Simulation summary

Task: estimate the r²SCAN+rVV10 on rescaled rev-vdW-DF2 geometries result for a layer of atomic O on the Si-terminated tetragonal WSi2(112) surface (O coverage of 9.7 atoms/nm²) (remark: the same calculation in rev-vdW-DF2 missed its lab check on pure metals; the layer reconstructs the surface, and other reconstructions may be lower).
Answer: mean adsorption energy per O atom (O taken from gaseous H2O minus H2, negative if exothermic) -1.45 eV

Task: estimate the r²SCAN+rVV10 result for one Al atom on free-standing graphene with a six-atom hole (one ring) (where it lands) (remark: this method missed its lab check).
Answer: out-of-plane distance from the center plane of the sheet 0.00 angstrom

Task: estimate the rev-vdW-DF2 result for Pt(PF3)4 adsorbed on Si-terminated PtSi(011) (axes b < a < c).
Answer: Pt–P bond length in the adsorbate 2.25 angstrom and F–P bond length in the adsorbate 1.58 angstrom

Task: estimate the ωB97M-V//ωB97X-D3(BJ) result for gaseous TiMeF⁻ (anion of: fluoro(methyl)titanium).
Answer: spin degeneracy of the electronic ground state 2

Task: estimate the HISS + transition-state theory with r²SCAN prefactors result for an interstitial H2 molecule in amorphous In-Ga-Zn oxide (In:Ga:Zn = 5:1:3) (averaged over sites lining the voids) (remark: a learned potential made the glass; not checked against measurements).
Answer: log10 k, k in s⁻¹, for the lowest-barrier conversion H2 → one H on metal + one hydroxyl, charge state 0, 100 °C 5.8, log10 k, k in s⁻¹, for the lowest-barrier conversion H2 → one H on metal + one hydroxyl, charge state 0, 250 °C 7.6 and log10 k, k in s⁻¹, for the lowest-barrier conversion H2 → one H on metal + one hydroxyl, charge state 0, 400 °C 8.6

Q: What does HSE06 give for HfO2 with the monoclinic P21/c structure, Bi acceptors on 6.25% of the cation sublattice, O-site vacancies (1.56%) providing charge compensation (zero stress, one Hf30Bi2O63 special quasirandom structure (SQS)) (remark: not checked against measurements)?
A: The smallest pseudocubic lattice constant is 5.146 angstrom, the intermediate pseudocubic lattice parameter is 5.211 angstrom and the longest pseudocubic lattice parameter is 5.321 angstrom.

Task: estimate the CCSD(T)//ωB97X-D3(BJ) result for dissociative ionization of gaseous BCl2(NCO) by electron impact to give BCl2 + NCO⁺ + 2 e⁻ (remark: not checked against measurements).
Answer: thermodynamic energy threshold E_thr at 0 K 17.35 eV

Q: What does r²SCAN+rVV10 give for the polar Pca2₁ phase of Hf0.5Zr0.5O2 with 6.25 cat.% Lu and compensating vacancies on 1.56% of O sites ((001) film, εxx = εyy = +2%, single SQS cell (Hf15Zr15Lu2O63))?
A: The mean Bader charge on Lu atoms is 2.21 e, the mean Bader charge on Hf atoms is 2.73 e, the mean Bader charge on Zr atoms is 2.69 e and the mean Bader charge on O atoms is -1.36 e.

Task: estimate the r²SCAN-D4//PBE0-D3(BJ) result for the gas-phase reaction MoCl5(NH2) → MoCl5 + NH2 (remark: not checked against measurements).
Answer: bond dissociation energy at 298 K (as an enthalpy) 160.5 kJ mol⁻¹

Task: estimate the ωB97M-V/SMD//B3LYP-D4 with 12 explicit outer waters result for [Cu(CH4N2S)(H2O)5]2+ in water (octahedral, doublet, ligand bound by 1 S; ligand, in any protonation state: thiourea).
Answer: total IAO charge on the outer water molecules 0.53 e

Q: What does r²SCAN+rVV10 give for the reaction Si-O + NH3 → Si-NH2 + H-O of one molecule with one Si-O bond in SiO2 (amorphous, Si:OH = 6:1, model formula Si36O75H6) (one site chosen for a low-lying TS, d(Si–O) = 1.63 Å, ∠Si–O–Si = 138°, 4 O on the attacked Si, 2 Si on the leaving O) (remark: the glass is a bond-switching model; rough, as the saddle's unstable mode wasn't resolved)?
A: The ZPE correction to the TS energy (relative to the gas-phase molecule and the empty glass) is 0.04 eV.

Q: What does transition-state theory on rev-vdW-DF2//r²SCAN+rVV10 give for the reaction O-[C3H9Si]* + Mo(NtBu)2(NMe2)2 → O-Mo(NtBu)2(NMe2)* + [C3H9Si]NMe2 (Mo(NtBu)2(NMe2)2 = bis(tert-butylimido)bis(dimethylamido)molybdenum) at a full inhibitor layer of (dimethylamino)trimethylsilane (bound by SiMe3(NMe2) + H* → SiC3H9* + C2H7N; 2.8 per nm²) on amorphous SiO2 with 4.1 OH/nm² (A = 1.45 nm², P = 10 Pa) (remark: not checked against measurements; from a constrained structure, not a true saddle; one patch of a glass that a learned potential made; the slab has a lower form; with estimated vibrations)?
A: The log10(k/s⁻¹) from the adsorbed state at 250 °C is -16.5.

Q: What does r²SCAN on r²SCAN+rVV10 geometries give for a free-standing (011) film of 8 cation layers cut from monoclinic (P21/c) ZrO2 (with 3 HCl taken up on each face per 38 Å² cell) (remark: not checked against measurements; sensitive to the arrangement of H)?
A: The absolute vacuum-level difference between the two surfaces is 0.00 eV.

Q: What does ωB97X-D3(BJ) give for gaseous Ta(NEtMe)⁻ (quartet, anion of: (ethylmethylamido)tantalum)?
A: The Ta-N internuclear distance is 2.014 angstrom.

Q: What does a collision-limit estimate on r²SCAN-D4//PBE0-D3(BJ) give for the gas-phase reaction [NbI5]2 → 2 NbI5 (remark: not checked against measurements; at the collision or kT/h limit)?
A: The log10 of the upper-bound first-order rate constant (s⁻¹) in the high-pressure limit at 200 °C is 13.0 and the log10 of the upper-bound first-order rate constant (s⁻¹) in the high-pressure limit at 300 °C is 13.1.

Task: estimate the harmonic transition-state theory on rev-vdW-DF2 result for the reaction Mo((CH3)3CN)2(N(CH3)2)2* → Mo((CH3)3CN)2(N(CH3)2)* + N(CH3)2* on Mo(111) (remark: this method missed its lab check on barriers).
Answer: log10 of the forward rate constant in s⁻¹ at 200 °C 10.6, log10 of the forward rate constant in s⁻¹ at 300 °C 11.0, log10 of the forward rate constant in s⁻¹ at 400 °C 11.3, log10(k_rev/s⁻¹) at 300 °C, per site at unit coverages -6.3 and log₁₀ of the surface reaction probability per collision from the gas phase at 300 °C 0.0

Q: What does r2SCAN give for SiC [P63mc] (4H phase, sheared along [-12-10] on (10-10), remaining stresses zero)?
A: The lowest vibrational frequency of a small supercell strained 24.5% in shear (rigid translations removed, imaginary shown as negative) is 5.48 THz.

Task: estimate the RPBE//r²SCAN+rVV10 result for the reaction Sc* + 3 HCOOH(g) → Sc vacancy holding 3 H + Sc(HCOO)3(g) at a top Sc atom (originally bonded to 5 O) on clean (111) surface of bixbyite Sc2O3 (surface unit cell of 1.67 nm²) (remark: r2SCAN+rVV10 missed its lab check on which materials etch; the last uptake includes an O atom's return to its site).
Answer: ΔE_overall per atom removed -0.49 eV

Q: What does transition-state theory on optB88-vdW//r²SCAN+rVV10 give for (tert-butylimido)tris(dimethylamido)tantalum adsorbed on a full inhibitor layer of (dimethylamino)trimethylsilane (bound by SiMe3(NMe2) → SiC5H14N* + ½ H2; 2.0 per nm²), less one molecule per cell, on clean W(110) (1.48 nm² surface unit cell) (remark: not checked against measurements; with estimated vibrations)?
A: The Arrhenius activation energy for molecular desorption (250 °C) is 1.88 eV, the log10[k_des,mol (s⁻¹)] at 150 °C is 1.4, the log10[k_des,mol (s⁻¹)] at 250 °C is 5.7 and the log10[k_des,mol (s⁻¹)] at 350 °C is 8.6.

Q: What does r2SCAN give for an O atom (bonded to 1 In and 2 Ga; 3.26 Å from the defect) at an O vacancy (charge 0; the missing O was bonded to 1 In and 2 Ga; nearest metals In at 1.5 Å, Ga at 1.8 Å, Ga at 2.5 Å, Ga at 3.4 Å and Ga at 3.7 Å) in a-InGaO (In:Ga = 1:5) (remark: not checked against measurements; a learned potential made the glass; with the core hole its sign may differ)?
A: The O 1s XPS binding energy shift (initial-state approximation) referenced to the mean of all O sites in the defect-free film is -0.17 eV and the initial-state oxygen 1s core-electron binding energy minus that of the same atom without the defect is -0.20 eV.

Q: What does transition-state theory on r²SCAN+rVV10 give for the reaction Zr(NMe2)4 → Zr(NMe2)3* + NMe2* (Zr(NMe2)4 = tetrakis(dimethylamido)zirconium) at a full inhibitor layer of acetylacetone (enol) (bound by Hacac → C5H7O2* + ½ H2; 2.7 per nm²), less one molecule per cell, on clean Cu(111) (A = 1.48 nm², P = 10 Pa) (remark: not checked against measurements; the inhibitors move aside, over an unknown barrier; the product can fall back, so it assumes a further step that takes 1 s; with estimated vibrations)?
A: The log10(net TOF / s⁻¹) at 150 °C, without competing reactions is -7.6, the log10(net TOF / s⁻¹) at 250 °C, without competing reactions is -9.5 and the log10(net TOF / s⁻¹) at 350 °C, without competing reactions is -10.8.

Q: What does r²SCAN+rVV10 give for a 4-layer stack of H-MoTe2 in AbA BaB AbA BaB stacking (site order: bottom to top, uppercase = anion) (remark: not checked against measurements)?
A: The interlayer E_bind (per interface) is 22.71 meV/Å², the out-of-plane potential difference (top minus bottom, in vacuum) is 0.0 mV and the out-of-plane dipole moment per unit area P_2D (positive upward) is 0.000 pC/m.

Q: What does dielectric-dependent range-separated hybrid r²SCAN give for phosphorus atom replacing sulfur in a free-standing GaS monolayer (remark: such values missed their lab check)?
A: The trap level Et − Ev (1+/0) is 0.53 eV, the trap depth Ec − Et (1+/0) is 3.76 eV, the CTL (+1/0) w.r.t. vacuum is -6.80 eV, the trap level Et − Ev (0/1-) is 1.92 eV, the trap depth Ec − Et (0/1-) is 2.37 eV and the CTL (0/-1) w.r.t. vacuum is -5.42 eV.

Q: What does LAK + Boltzmann transport with a constant mean free path give for ullmannite-type PdSbS (at the r2SCAN equilibrium geometry) (remark: not checked against measurements)?
A: The [ρ(B) − ρ(0)]/ρ(0) (orbital, B ⊥ J, mean of three axes, Bλ = 100 T nm) is 1.4 %, the [ρ(B) − ρ(0)]/ρ(0) (orbital, B ⊥ J, mean of three axes, Bλ = 1000 T nm) is 78 %, the orbital magnetoresistance with field parallel to current (average of three axes, B times mean free path = 100 T nm) is 0.42 % and the orbital magnetoresistance with field parallel to current (average of three axes, B times mean free path = 1000 T nm) is 13 %.